DFT results

According to r²SCAN, the (210) surface of ZrOS in P213 (ending in O over O and S, from the bulk band edges) has an electron affinity (EA) of 3.86 eV.

At the r2SCAN+U level, MnBaP$_{2}$O$_{7}$(01-1) in P-1 (top layer O, then O and Ba, from the bulk band edges) shows an electron affinity (EA) of 0.79 eV.

According to r2SCAN+U, CrBaF$_{4}$(101) in I4/mcm (top layer half a plane of Cr, then F, from the bulk band edges) has an electron affinity (EA) of 1.46 eV.

At the r²SCAN level, CuCa$_{5}$O$_{6}$(111) in C2/m (top layer Ca$_{2}$O$_{2}$, then CaCuO$_{2}$, from the bulk band edges) shows an electron affinity (EA) of 2.48 eV.